Within r²SCAN+rVV10, Ag2SiTe2S (Cmc21) is found to have an electrons' distance to the next band at their edge of 0.45 eV, a holes' least distance to the next band, among the states near their edge of 0.18 eV, a hole mass in the lightest direction of 0.36 mₑ, a hole mass in the heaviest direction of 2.45 mₑ, a distance from the holes' edge to the other spin's of 0.00 eV and a holes' distance to the next band at their edge of 0.42 eV.
Within r²SCAN+rVV10, Ag2SnSe2S (Cmc21) is found to have an electrons' distance to the next band at their edge of 1.22 eV, a holes' least distance to the next band, among the states near their edge of 0.02 eV, a hole mass in the lightest direction of 1.20 mₑ, a hole mass in the heaviest direction of 2.33 mₑ, a distance from the holes' edge to the other spin's of 0.00 eV and a holes' distance to the next band at their edge of 0.23 eV.